Simulation summary

CaFeO2Cl (space group C2/m) was studied in DFT-r2SCAN, where its mean nearest-neighbour (NN) distance of chlorine for a coordination number of 4 equals 2.919 Å.